{"compound": "amorphous indium zinc oxide with an atomic In:Zn ratio of 1:1", "system": "O atom (bonded to 2 In and 2 Zn; 3.15 Å from the defect) at an O vacancy (charge +2; the missing O was bonded to 2 In and 2 Zn; nearest metals In at 2.4 Å, In at 2.7 Å, Zn at 2.7 Å, Zn at 2.7 Å and Zn at 2.7 Å)", "method": "HSE06 on r2SCAN geometries", "remark": "such values missed their lab check; a learned potential made the glass", "¹⁷O quadrupolar coupling constant C_Q [MHz]": -2.55}
{"compound": "monoclinic HfO2", "space_group": "P21/c", "system": "Nb on Hf's site next to Zr on Hf's site, charge -1, spin 1, about C1 symmetry, nucleus: Zr with 7 O at 1.99 to 2.28 Å, part of the defect, 3.92 Å from the atom with the most spin", "method": "DD-PBE0 on HSE06 geometries", "remark": "not checked against measurements", "⁹¹Zr quadrupole coupling constant CQ [MHz]": -30.5}
{"compound": "N vacancy plus H close to the interface between Al₂O₃ and the (0001) face of GaN", "system": "N-face GaN(000-1)/Al₂O₃, interface no. 2, 0.9 Å on the GaN side", "method": "HSE", "remark": "one site in one model; this method missed its lab check", "isotropic HFCC (69Ga) of the atom with the largest spin population, charge state +1 [MHz]": 955.4}
{"compound": "bare Ta(110)", "system": "ordered monolayer of the phosphonic acid C12H11O3P (R-PO(OH)2 → RPO3H* + ½ H2, R = biphenyl-4-yl), 4.35 molecules per nm², 2 per cell", "method": "rev-vdW-DF2", "remark": "this kind of calculation missed its lab check; such tilts were far too large", "average chain tilt angle with respect to the surface normal [degrees]": 5}
{"compound": "Cu replacing Si at the commensurate interface of B20 CoSi(001) with O-terminated α-quartz SiO₂(0001)", "system": "one impurity atom per 1.54 nm², near-coincidence match of 8:7 surface cells, in-plane rotation 0°, misfit accommodated by straining SiO₂ 2.9% and 1.8%", "method": "RPBE", "remark": "the same calculation in r2SCAN missed its lab check; an idealized interface, with no sites tried inside the SiO2; the partner has distorted; the host has moments that may be an artifact; the interface was relaxed in a higher electronic state; the conductor would break within itself first; the fracture surfaces are metastable; the bare oxygen-rich face may have a lower form", "ΔW_sep per solute atom (Rice-Wang), solute on the CoSi fracture surface, negative for embrittlement [eV]": -0.60}
{"compound": "amorphous indium gallium zinc oxide with an atomic ratio of In:Ga:Zn = 4:1:1", "system": "O atom (bonded to 3 In and 1 Zn; 2.77 Å from the defect) at an O vacancy holding one H (charge +1; as H on metal; the missing O was bonded to 2 In, 1 Ga and 1 Zn; nearest metals Ga at 1.6 Å, Zn at 2.1 Å, In at 2.4 Å, In at 2.5 Å and Ga at 3.2 Å)", "method": "LAK on r2SCAN geometries", "remark": "such values missed their lab check; a learned potential made the glass", "¹⁷O quadrupolar coupling constant C_Q [MHz]": 3.50}
{"compound": "hydrogen-covered InN(0001)", "system": "reaction Al(CH3)3(g) + H* → Al(CH3)2* + CH4(g) (exchange with a surface group; the molecule's C atom bonds to the surface group's H atom, and the rest of the molecule stays on the surface) at a surface In atom, 0.75 ML H coverage, 1.30 nm² surface cell", "method": "r2SCAN+rVV10", "remark": "not checked against measurements; a carrier lies partly on the slab's underside; the barrier may be largely the molecule's release from another site", "activation energy with respect to the adsorbed reactant [eV]": 1.14, "apparent barrier referenced to separated reactants [eV]": -0.07}
{"compound": "amorphous La₂O₃ network", "system": "reaction La-O + CH3OH → La-OCH3 + H-O of one molecule with one La-O bond, one typical site: 2.41 Å bond, attacked La with 6 O neighbors, leaving O with 4 La neighbors, angles to the bond 95°, 98° and 110°", "method": "rev-vdW-DF2 on r2SCAN+rVV10 geometries", "remark": "the same calculation in r2SCAN+rVV10 missed its lab check on reaction energies; a learned potential made the glass; other bonds change too; the search is unsure in glasses with a metal; the molecule falls apart with no barrier; the attacked bond doesn't fully break; the search may have missed a lower form", "energy of the product minus that of the free molecule plus the empty glass [eV]": 0.81}
{"compound": "bare wurtzite ZnO(10-10)", "system": "ordered monolayer of the thiol C12H23F3S (R-SH → RS* + H*, R = 12,12,12-trifluorododecyl, H* on a surface anion), 2.39 molecules per nm², 2 per cell", "method": "BEEF-vdW on rev-vdW-DF2 geometries", "remark": "this kind of calculation missed its lab check; such changes were mostly too negative", "work function shift ΔΦ on coating (vacuum-level step, excluding band bending) [eV]": -0.66}
{"compound": "amorphous gallium zinc oxide with an atomic Ga:Zn ratio of 5:1", "system": "O atom (bonded to 2 Ga and 1 Zn; 3.43 Å from the defect) at an O vacancy holding one H (charge +1; as H on metal; the missing O was bonded to 3 Ga; nearest metals Ga at 1.8 Å, Ga at 1.8 Å, Ga at 2.0 Å, Zn at 2.9 Å and Ga at 3.0 Å)", "method": "r²SCAN", "remark": "such values missed their lab check; a learned potential made the glass", "¹⁷O quadrupolar coupling constant C_Q [MHz]": 4.92, "electric-field-gradient (EFG) asymmetry η": 0.82}
{"compound": "Si₃H₈* + F* → SiH₃SiH₂SiH₂* + HF* on the Si-terminated (021) surface of ZrSi₂, indexed with axes c < a < b", "method": "RPBE//rev-vdW-DF2", "remark": "an adsorbed state has a lower form, perhaps behind a barrier; a pose with a barely broken bond is lower; the path may rise further; a lower path, on which other bonds change too, may exist; only an estimate, as no saddle converged", "activation barrier from reactants adsorbed at infinite separation [eV]": 0.97}
{"compound": "O-doped wurtzite Al₀.₇₅Sc₀.₂₅N with O on 6.25% of anion sites and charge-compensating vacancies on 2.08% of cation sites", "system": "film orientation (0001), biaxial strain -2%, one Al₃₅Sc₁₂N₄₅O₃ SQS, switching path: uniform, via layered hexagonal", "method": "GGA-PBEsol", "remark": "not checked against measurements", "ferroelectric switching energy barrier [meV per formula unit]": 382.4, "total energy change on polarization reversal with the dopant configuration frozen [meV per formula unit]": 9.3}
{"compound": "the aqueous equilibrium [Mn(C2H7NO)(H2O)4]²⁺ ⇌ [Mn(C2H7NO)(OH)(H2O)3]⁺ + H⁺", "system": "ligand, in any protonation state: ethanolamine", "method": "ωB97M-V/SMD//B3LYP-D4 with 12 explicit outer waters", "remark": "this method missed its lab check; the method's mean absolute error on like measurements is 1.6 log units; a structure keeps a stray imaginary mode", "ionisation constant pKa at 25 °C": 7.7, "standard Gibbs free energy of reaction at 25 °C [kJ mol⁻¹]": 44.0}
{"compound": "HCOOH* decomposition to HCOO* + H* over Ru(10-15) in the presence of coadsorbed ethylcyclopentadienyl (EtCp) at 1.8 nm⁻²", "system": "1.69 nm² of surface per periodic cell", "method": "r2SCAN+rVV10//rev-vdW-DF2", "remark": "not checked against measurements; an adsorbed state may be short-lived", "ΔE of reaction with adsorbates at infinite separation [eV]": -1.53}
{"compound": "exchange reaction Ta(CH₃O)₂(CH₃)₃(g) + Al(CH₃)₃(g) → Ta(CH₃O)(CH₃)₄(g) + Al(CH₃O)(CH₃)₂(g)", "method": "r2SCAN-D4//ωB97X-D3(BJ)", "remark": "not checked against measurements; the saddle lies below the separated products", "activation enthalpy at 298 K relative to the separated reactants on the singlet surface [kJ mol⁻¹]": 17.5}
{"compound": "gas-phase protolytic ligand exchange between WF₆ and CH₃C(O)OH forming W(CH₃C(O)O)F₅ and HF", "method": "r2SCAN-D4//ωB97X-D3(BJ)", "remark": "the same calculation in ωB97M-V missed its lab check on transition metals' reaction enthalpies", "heat of reaction ΔH at 298 K [kJ mol⁻¹]": 43.3}